Computed values

formula & symmetry & case & method & remark & result & experiment \\
\hline
CrVB₇C & Pm, No. 6 & - & PBE & - & D(E) averaged from about 0.2 eV below to about 0.2 eV above E_F 0.117 states/eV per atom & - \\
alpha-MnS & - & - & r2SCAN & not the ground state & D(E) averaged from about 0.2 eV below to about 0.2 eV above E_F 0.265 states/eV per atom; mean carrier speed at the Fermi energy 4.575 10⁵ m/s; spin polarization near E_F 35.17 %; largest on-site spin moment 4.330 μB & ordered moment = 5 μB (α, for Mn, low temperature, neutron diffraction) \\
Cd₂RuLi & Fm3̄m, No. 225 & - & PBEsol & doubtful & D(E) averaged from about 0.2 eV below to about 0.2 eV above E_F 0.584 states/eV per atom & - \\
Bi₂SbTe₃ & P3̄m1, No. 164 & - & PBEsol & doubtful & D(E) averaged from about 0.2 eV below to about 0.2 eV above E_F 0.562 states/eV per atom & - \\
ReSeTe & P6₃mc, No. 186 & - & LDA & - & D(E) averaged from about 0.2 eV below to about 0.2 eV above E_F 0.813 states/eV per atom & - \\
ZnNi₂Re & Pmmm, No. 47 & on the lattice of MnNi2Zn & optB88-vdW & doubtful: it relaxed to a cell whose proportions differ from the given one's by over 8% & D(E) averaged from about 0.2 eV below to about 0.2 eV above E_F 0.959 states/eV per atom; mean carrier speed at the Fermi energy 2.931 10⁵ m/s & - \\
RbSr3AsSe2 & P4/mmm & -3% biaxial strain in the (001) plane, other dimensions held & r2SCAN & - & D(E) averaged from about 0.2 eV below to about 0.2 eV above E_F 0.180 states/eV per atom; strain energy 17.86 meV per atom; mean biaxial stress (tension positive) -2.727 GPa & - \\
CoP & P63/mmc & - & LAK & - & D(E) averaged from about 0.2 eV below to about 0.2 eV above E_F 0.507 states/eV per atom; mean carrier speed at the Fermi energy 5.337 10⁵ m/s & - \\
ZrHfCo₄Si₄ & Cmmm, No. 65 & - & PBEsol & - & D(E) averaged from about 0.2 eV below to about 0.2 eV above E_F 0.523 states/eV per atom & - \\
Bi₇As₃ & Cm, No. 8 & -3% biaxial strain in the (010) plane, other dimensions held & PBE & doubtful & D(E) averaged from about 0.2 eV below to about 0.2 eV above E_F 0.148 states/eV per atom & - \\
MoHfN₂ & P3̄m1, No. 164 & +2% biaxial strain in the (0001) plane, other dimensions held & LDA & - & D(E) averaged from about 0.2 eV below to about 0.2 eV above E_F 0.302 states/eV per atom; mean carrier speed at the Fermi energy 3.763 10⁵ m/s; mean biaxial stress (tension positive) 12.91 GPa & - \\
VTaBe₂C₂ & P6̄m2, No. 187 & on the lattice of Be2TaVB2 & PBEsol & - & D(E) averaged from about 0.2 eV below to about 0.2 eV above E_F 0.481 states/eV per atom & - \\
GaInNAs & Pmm2, No. 25 & - & SCAN & - & D(E) averaged from about 0.2 eV below to about 0.2 eV above E_F 0.212 states/eV per atom; mean carrier speed at the Fermi energy 4.993 10⁵ m/s & - \\
VTiHfN₃ & P3m1, No. 156 & - & PBE & - & D(E) averaged from about 0.2 eV below to about 0.2 eV above E_F 0.462 states/eV per atom & - \\
ordered Mo₀.₅W₀.₅ & P4/mmm, No. 123 & - & AM05 & - & D(E) averaged from about 0.2 eV below to about 0.2 eV above E_F 0.796 states/eV per atom; mean carrier speed at the Fermi energy 6.745 10⁵ m/s & - \\
RhCo & P4/mmm, No. 123 & at 6 GPa & PBE & - & D(E) averaged from about 0.2 eV below to about 0.2 eV above E_F 1.204 states/eV per atom; spin polarization near E_F -29.54 %; largest on-site spin moment 1.821 μB & - \\
NbCrCSi & R3m, No. 160 & at 4.5 GPa & LAK & - & D(E) averaged from about 0.2 eV below to about 0.2 eV above E_F 0.377 states/eV per atom; mean carrier speed at the Fermi energy 4.967 10⁵ m/s; spin polarization near E_F -11.67 %; largest on-site spin moment 2.147 μB & - \\
HfTaNbC3 & P3m1 & - & LDA & - & D(E) averaged from about 0.2 eV below to about 0.2 eV above E_F 0.273 states/eV per atom & - \\
NiFe₂ & I4/mmm, No. 139 & at 3 GPa & PBE & - & D(E) averaged from about 0.2 eV below to about 0.2 eV above E_F 0.800 states/eV per atom; mean carrier speed at the Fermi energy 3.630 10⁵ m/s; spin polarization near E_F -32.06 %; largest on-site spin moment 2.504 μB & - \\
L12 ScPt3 & Pm-3m & - & PBEsol & - & D(E) averaged from about 0.2 eV below to about 0.2 eV above E_F 0.660 states/eV per atom; mean carrier speed at the Fermi energy 3.980 10⁵ m/s; Voigt–Reuss–Hill shear modulus 109.2 GPa; Young's modulus (Voigt–Reuss–Hill average) 282.7 GPa; elastic stiffness constant C11 335.7 GPa; elastic stiffness constant C12 176.1 GPa & - \\
SnVS₂Se₂ & P3m1, No. 156 & +2% biaxial strain in the (0001) plane & LDA & - & D(E) averaged from about 0.2 eV below to about 0.2 eV above E_F 0.498 states/eV per atom; spin polarization near E_F 79.90 %; largest on-site spin moment 1.479 μB & - \\
Cr₂SbTe & P6̄m2, No. 187 & -1.2% biaxial strain in the (0001) plane & r²SCAN+rVV10 & - & D(E) averaged from about 0.2 eV below to about 0.2 eV above E_F 0.291 states/eV per atom; mean carrier speed at the Fermi energy 4.438 10⁵ m/s; spin polarization near E_F 90.65 %; largest on-site spin moment 3.641 μB; strain energy 2.572 meV per atom; mean biaxial stress (tension positive) -1.518 GPa & - \\
ZrTi2N3 & P-3m1 & at 2.5 GPa & PBEsol & - & D(E) averaged from about 0.2 eV below to about 0.2 eV above E_F 0.351 states/eV per atom & - \\
Sn₄Cu & Ccce, No. 68 & -1.5% biaxial strain in the (010) plane & PBEsol & - & D(E) averaged from about 0.2 eV below to about 0.2 eV above E_F 0.449 states/eV per atom & - \\
Al₂Zr₄SbP & Pm, No. 6 & +3% biaxial strain in the (001) plane, other dimensions held & PBE & - & D(E) averaged from about 0.2 eV below to about 0.2 eV above E_F 0.352 states/eV per atom; strain energy 27.41 meV per atom; mean biaxial stress (tension positive) 6.879 GPa & - \\
Ni₂LaGe₂ & I4/mmm, No. 139 & - & r2SCAN & - & D(E) averaged from about 0.2 eV below to about 0.2 eV above E_F 0.748 states/eV per atom & - \\
In₆ScLa & P4/mmm, No. 123 & +3.6% biaxial strain in the (001) plane & PBE & - & D(E) averaged from about 0.2 eV below to about 0.2 eV above E_F 0.558 states/eV per atom & - \\
Ni₂PdFe & R3m, No. 160 & -2% uniaxial strain along [0001] & PBEsol & - & D(E) averaged from about 0.2 eV below to about 0.2 eV above E_F 1.213 states/eV per atom; mean carrier speed at the Fermi energy 2.603 10⁵ m/s; spin polarization near E_F -67.58 %; largest on-site spin moment 2.684 μB; strain energy 5.031 meV per atom; tension-positive uniaxial stress -6.537 GPa & - \\
WC-type NbN & - & - & PBE & - & D(E) averaged from about 0.2 eV below to about 0.2 eV above E_F 0.112 states/eV per atom & - \\
SnTiC2 & R-3m & -1.2% biaxial strain in the (0001) plane & PW91 & - & D(E) averaged from about 0.2 eV below to about 0.2 eV above E_F 0.212 states/eV per atom; mean carrier speed at the Fermi energy 5.153 10⁵ m/s & - \\
VRu₃O₆ & R3, No. 146 & - & rev-vdW-DF2 & doubtful & D(E) averaged from about 0.2 eV below to about 0.2 eV above E_F 0.691 states/eV per atom & - \\
AgCo & Pm3̄m, No. 221 & - & r2SCAN & - & D(E) averaged from about 0.2 eV below to about 0.2 eV above E_F 1.140 states/eV per atom; mean carrier speed at the Fermi energy 2.998 10⁵ m/s; spin polarization near E_F -73.24 %; largest on-site spin moment 2.032 μB & - \\